{"formula": "a free-standing (100) film of 7 cation layers cut from rock salt (Fm-3m) MgO", "case": "3×3 cell, bare, doped with 1 Zn for Mg per 79 Å² cell, dopants in the outermost cation layer", "xc": "one-shot HSE06 on r2SCAN+rVV10 orbitals and geometries", "remark": "not checked against measurements; the k-mesh can miss a band edge", "E_vac − E_VBM at the surface closest to the dopants [eV]": 6.05, "ionisation potential of the surface furthest from the dopants [eV]": 5.98, "electron affinity χ on the dopant side [eV]": 1.26, "far-side electron affinity [eV]": 1.19, "calculated bandgap (counting any surface states) [eV]": 4.79}
{"formula": "free-standing Hf0.5Zr0.5O2 slab (parent phase: polar orthorhombic Pca21, orientation: (111), cation layers: 5)", "case": "polarization parallel to c, Hf and Zr on alternate planes, 1 × (O²⁻ added at the polarization's positive face and O²⁻ taken off at its negative face) per 45 Å² cell", "xc": "r2SCAN+rVV10", "remark": "not checked against measurements; the k-mesh can miss a band edge", "ionization energy I at the face with positive polarization charge [eV]": 6.16, "IP on the negative side of the polarization [eV]": 5.89, "EA (positive polar face) [eV]": 2.30, "calculated bandgap (counting any surface states) [eV]": 3.86}
{"formula": "a free-standing (100) film of 6 cation layers cut from polar orthorhombic (Pca21) ZrO2", "case": "polar axis c, 1×2 cell, bare, doped with 2 Sm for Zr and 1 O vacancy per 51 Å² cell, dopants in the outermost cation layer", "xc": "one-shot HSE06 on r2SCAN+rVV10 orbitals and geometries", "remark": "not checked against measurements; the doped film is only metastable; the k-mesh can miss a band edge; 4f levels left out", "E_vac − E_VBM at the surface closest to the dopants [eV]": 6.94, "ionisation potential of the surface furthest from the dopants [eV]": 8.35, "electron affinity χ on the dopant side [eV]": 1.99, "far-side electron affinity [eV]": 3.40, "calculated bandgap (counting any surface states) [eV]": 4.95}
{"formula": "a free-standing (0001) film of 3 cation layers cut from wurtzite (P63mc) GaN", "case": "2×2 cell, with 3 × (OH⁻ added on the positive face and H⁺ added on the negative face) per 35 Å² cell", "xc": "r2SCAN+rVV10", "remark": "not checked against measurements; sensitive to the arrangement of H; the k-mesh can miss a band edge", "ionization energy I at the face with positive polarization charge [eV]": 5.02, "EA (positive polar face) [eV]": 2.78}
{"formula": "freestanding (001)-oriented monoclinic ZrO2 (P21/c) thin film with a thickness of 6 cation layers", "case": "(2×1) surface supercell, unpassivated, 1 Ca_Zr + 1 V_O per 54 Å², dopants in the central layers", "xc": "one-shot HSE06 on r2SCAN+rVV10 orbitals and geometries", "remark": "not checked against measurements; the doped film is only metastable; the k-mesh can miss a band edge", "ionisation potential referenced to the higher of the two faces' vacuum levels [eV]": 8.89, "ionization energy of the surface with the lower vacuum level [eV]": 8.45, "electron affinity of the surface with the higher vacuum level [eV]": 3.83, "electron affinity relative to the lower of the film's two vacuum levels [eV]": 3.39, "calculated bandgap (counting any surface states) [eV]": 5.06}
{"formula": "free-standing HfO2 slab (parent phase: polar orthorhombic Pca21, orientation: (010), cation layers: 6)", "case": "polarization along c, 2×1 supercell of 53 Å², unpassivated, 2 Gd on Hf sites plus 1 V_O, dopants in the central layers", "xc": "one-shot HSE06 on r2SCAN+rVV10 orbitals and geometries", "remark": "not checked against measurements; includes the doped film's leaving its phase; the k-mesh can miss a band edge; 4f levels left out", "ionisation energy at the face with the higher vacuum level before doping [eV]": 8.64, "IP (face with the lower vacuum level prior to doping) [eV]": 8.97, "χ at the face whose vacuum level was higher before doping [eV]": 3.47, "E_A at the face with the lower vacuum level prior to doping [eV]": 3.80, "calculated bandgap (counting any surface states) [eV]": 5.17}
{"formula": "T-phase (P42/nmc) ZrO2 (101) film with 6 layers of metal ions and vacuum on both sides", "case": "indexed on a 3.6 × 3.6 × 5.2 Å cell, with 2 H2O taken up on each face, doped with 1 Si for Zr per 45 Å² cell, dopants in the middle layers", "xc": "one-shot HSE06 on r2SCAN+rVV10 orbitals and geometries", "remark": "not checked against measurements; sensitive to the arrangement of H; the k-mesh can miss a band edge", "ionization energy averaged over both surfaces [eV]": 7.60, "electron affinity χ (two-surface average) [eV]": 1.76, "calculated bandgap (counting any surface states) [eV]": 5.84}
{"formula": "a free-standing (001) film of 6 cation layers cut from antipolar orthorhombic (Pbca) ZrO2", "case": "indexed on a 10.1 × 5.3 × 5.1 Å cell, with 2 HF taken up on each face per 53 Å² cell", "xc": "one-shot HSE06 on r2SCAN+rVV10 orbitals and geometries", "remark": "not checked against measurements; sensitive to the arrangement of H; the k-mesh can miss a band edge", "ionization energy averaged over both surfaces [eV]": 8.09, "electron affinity χ (two-surface average) [eV]": 2.40, "calculated bandgap (counting any surface states) [eV]": 5.69}
{"formula": "free-standing brookite TiO2(111) slab with 4 cation layers", "case": "indexed in a 9.2 × 5.4 × 5.1 Å basis, double-sided H2O adsorption, 4 per side per 74 Å² cell", "xc": "r2SCAN+rVV10", "remark": "not checked against measurements; sensitive to the arrangement of H; the k-mesh can miss a band edge", "ionization energy averaged over both surfaces [eV]": 6.75, "electron affinity χ (two-surface average) [eV]": 3.86, "calculated bandgap (counting any surface states) [eV]": 2.88}
{"formula": "a free-standing (111) film of 6 cation layers cut from monoclinic (P21/c) Hf0.5Zr0.5O2", "case": "Hf and Zr in alternate planes, bare, doped with 2 Gd for Hf and 1 O vacancy per 49 Å² cell, dopants in the middle layers", "xc": "r2SCAN+rVV10", "remark": "not checked against measurements; the k-mesh can miss a band edge; 4f levels left out", "ionisation potential referenced to the higher of the two faces' vacuum levels [eV]": 7.12, "ionization energy of the surface with the lower vacuum level [eV]": 6.89, "electron affinity of the surface with the higher vacuum level [eV]": 3.09, "electron affinity relative to the lower of the film's two vacuum levels [eV]": 2.86, "calculated bandgap (counting any surface states) [eV]": 4.03}
{"formula": "freestanding (111)-oriented monoclinic Hf0.5Zr0.5O2 (P21/c) thin film with a thickness of 6 cation layers", "case": "Hf and Zr in alternate planes, bare, doped with 1 Ti for Hf per 49 Å² cell, dopants in the second cation layer", "xc": "r2SCAN+rVV10", "remark": "not checked against measurements; the k-mesh can miss a band edge", "E_vac − E_VBM at the surface closest to the dopants [eV]": 7.11, "ionisation potential of the surface furthest from the dopants [eV]": 7.00, "electron affinity χ on the dopant side [eV]": 3.82, "far-side electron affinity [eV]": 3.70, "calculated bandgap (counting any surface states) [eV]": 3.30}
{"formula": "freestanding (-111)-oriented monoclinic ZrO2 (P21/c) thin film with a thickness of 6 cation layers", "case": "(2×1) surface supercell, unpassivated, 2 La_Zr + 1 V_O per 89 Å², dopants in the central layers", "xc": "r2SCAN+rVV10", "remark": "not checked against measurements; the k-mesh can miss a band edge", "ionisation potential referenced to the higher of the two faces' vacuum levels [eV]": 6.86, "ionization energy of the surface with the lower vacuum level [eV]": 6.54, "electron affinity of the surface with the higher vacuum level [eV]": 3.09, "electron affinity relative to the lower of the film's two vacuum levels [eV]": 2.77, "calculated bandgap (counting any surface states) [eV]": 3.77}
{"formula": "free-standing TiO2(110) thin film (rutile, P42/mnm, 6 cation layers)", "case": "2 Lu_Ti and 1 V_O in a bare 2×1 cell of 38 Å², dopants in the first subsurface cation layer", "xc": "r2SCAN+rVV10", "remark": "not checked against measurements; the k-mesh can miss a band edge; 4f levels left out", "E_vac − E_VBM at the surface closest to the dopants [eV]": 7.93, "ionisation potential of the surface furthest from the dopants [eV]": 7.67, "electron affinity χ on the dopant side [eV]": 5.52, "far-side electron affinity [eV]": 5.25, "calculated bandgap (counting any surface states) [eV]": 2.41}
{"formula": "freestanding (-111)-oriented monoclinic ZrO2 (P21/c) thin film with a thickness of 6 cation layers", "case": "unpassivated, 1 Ce on Zr sites per 44 Å² surface cell, dopants in the top cation layer", "xc": "one-shot HSE06 on r2SCAN+rVV10 orbitals and geometries", "remark": "not checked against measurements; the k-mesh can miss a band edge", "E_vac − E_VBM at the surface closest to the dopants [eV]": 7.16, "ionisation potential of the surface furthest from the dopants [eV]": 7.54, "electron affinity χ on the dopant side [eV]": 2.32, "far-side electron affinity [eV]": 2.69, "calculated bandgap (counting any surface states) [eV]": 4.84}
{"formula": "freestanding (-111)-oriented monoclinic HfO2 (P21/c) thin film with a thickness of 3 cation layers", "case": "H2O uptake: 4 per 44 Å² per face", "xc": "HSE06 on r2SCAN+rVV10 geometries", "remark": "not checked against measurements; some molecules are loosely bound and turn easily; sensitive to the arrangement of H; the k-mesh can miss a band edge", "ionization energy averaged over both surfaces [eV]": 6.28, "electron affinity χ (two-surface average) [eV]": 0.72}
{"formula": "free-standing β-Ga2O3 (010) slab (C2/m phase) with 7 cation layers", "case": "indices defined for lattice constants 12.2, 3.0, 5.8 Å, nothing adsorbed", "xc": "one-shot HSE06 on r2SCAN+rVV10 orbitals and geometries", "remark": "this method missed its lab check; the k-mesh can miss a band edge", "bulk-referenced ionization potential (average of the two surfaces) [eV]": 9.31}
{"formula": "free-standing ZrO2 slab (parent phase: polar orthorhombic Pca21, orientation: (100), cation layers: 6)", "case": "polar c direction, nothing adsorbed, each 51 Å² 1×2 cell with 1 O vacancy and 2 Sc in place of Zr, Sc in the top cation plane", "xc": "one-shot HSE06 on r2SCAN+rVV10 orbitals and geometries", "remark": "not checked against measurements; the doped film is only metastable; the k-mesh can miss a band edge", "E_vac − E_VBM at the surface closest to the dopants [eV]": 8.08, "ionisation potential of the surface furthest from the dopants [eV]": 8.35, "electron affinity χ on the dopant side [eV]": 2.85, "far-side electron affinity [eV]": 3.12, "calculated bandgap (counting any surface states) [eV]": 5.22}
{"formula": "free-standing SnO2(110) thin film (rutile, P42/mnm, 6 cation layers)", "case": "2 Ga_Sn and 1 V_O in a bare 2×1 cell of 43 Å², dopants in the first subsurface cation layer", "xc": "one-shot HSE06 on r2SCAN+rVV10 orbitals and geometries", "remark": "not checked against measurements; the k-mesh can miss a band edge", "E_vac − E_VBM at the surface closest to the dopants [eV]": 8.64, "ionisation potential of the surface furthest from the dopants [eV]": 8.64, "electron affinity χ on the dopant side [eV]": 6.30, "far-side electron affinity [eV]": 6.30, "calculated bandgap (counting any surface states) [eV]": 2.34}
{"formula": "a free-standing (100) film of 6 cation layers cut from polar orthorhombic (Pca21) Hf0.5Zr0.5O2", "case": "polar axis c, Hf and Zr in alternate planes, 1×2 cell, bare, doped with 2 In for Hf and 1 O vacancy per 51 Å² cell, dopants in the second cation layer at the face with the lower vacuum level before doping", "xc": "r2SCAN+rVV10", "remark": "not checked against measurements; the k-mesh can miss a band edge", "ionisation energy at the face with the higher vacuum level before doping [eV]": 7.59, "IP (face with the lower vacuum level prior to doping) [eV]": 7.59, "χ at the face whose vacuum level was higher before doping [eV]": 4.01, "E_A at the face with the lower vacuum level prior to doping [eV]": 4.01, "calculated bandgap (counting any surface states) [eV]": 3.57}
{"formula": "free-standing HfO2 slab (parent phase: polar orthorhombic Pca21, orientation: (111), cation layers: 6)", "case": "polarization axis c, 1×2 in-plane supercell with 2 OH⁻ bound to the positively poled face and 2 H⁺ to the negatively poled face, 1 Si replacing Hf per 90 Å² in the latter's outermost cation layer", "xc": "one-shot HSE06 on r2SCAN+rVV10 orbitals and geometries", "remark": "not checked against measurements; sensitive to the arrangement of H; the k-mesh can miss a band edge", "ionization energy I at the face with positive polarization charge [eV]": 7.20, "IP on the negative side of the polarization [eV]": 7.13, "EA (positive polar face) [eV]": 1.51, "EA (negative polar face) [eV]": 1.45, "calculated bandgap (counting any surface states) [eV]": 5.68}
{"formula": "unsupported (101) thin film of I41/amd anatase TiO2 with a thickness of 6 metal-atom layers", "case": "2×1 surface cell, unpassivated surfaces, 2 Dy_Ti and 1 V_O per 39 Å² supercell, dopants in the first (outermost) cation layer", "xc": "r2SCAN+rVV10", "remark": "not checked against measurements; the k-mesh can miss a band edge; 4f levels left out", "E_vac − E_VBM at the surface closest to the dopants [eV]": 6.46, "ionisation potential of the surface furthest from the dopants [eV]": 7.69, "electron affinity χ on the dopant side [eV]": 3.82, "far-side electron affinity [eV]": 5.05, "calculated bandgap (counting any surface states) [eV]": 2.64}
{"formula": "a free-standing (0001) film of 4 cation layers cut from hexagonal (P-3m1) La2O3", "case": "indexed on a 3.9 × 3.9 × 6.1 Å cell, 2×2 cell, with 1 × (3 O replaced by 2 N) on each face per 53 Å² cell", "xc": "HSE06 on r2SCAN+rVV10 geometries", "remark": "not checked against measurements; the k-mesh can miss a band edge", "ionization energy averaged over both surfaces [eV]": 4.54, "electron affinity χ (two-surface average) [eV]": 1.91, "calculated bandgap (counting any surface states) [eV]": 2.63}
{"formula": "a free-standing (010) film of 6 cation layers cut from polar orthorhombic (Pca21) ZrO2", "case": "polar axis c, 2×1 cell, bare, doped with 1 Ti for Zr per 54 Å² cell, dopants in the outermost cation layer", "xc": "r2SCAN+rVV10", "remark": "not checked against measurements; the k-mesh can miss a band edge", "E_vac − E_VBM at the surface closest to the dopants [eV]": 7.86, "ionisation potential of the surface furthest from the dopants [eV]": 7.99, "electron affinity χ on the dopant side [eV]": 3.98, "far-side electron affinity [eV]": 4.11, "calculated bandgap (counting any surface states) [eV]": 3.88}
{"formula": "free-standing ZrO2 slab (parent phase: polar orthorhombic Pca21, orientation: (100), cation layers: 6)", "case": "polar c direction, nothing adsorbed, each 51 Å² 1×2 cell with 1 O vacancy and 1 Zn in place of Zr, Zn in the top cation plane", "xc": "one-shot HSE06 on r2SCAN+rVV10 orbitals and geometries", "remark": "not checked against measurements; the k-mesh can miss a band edge", "E_vac − E_VBM at the surface closest to the dopants [eV]": 8.41, "ionisation potential of the surface furthest from the dopants [eV]": 8.35, "electron affinity χ on the dopant side [eV]": 3.18, "far-side electron affinity [eV]": 3.12, "calculated bandgap (counting any surface states) [eV]": 5.23}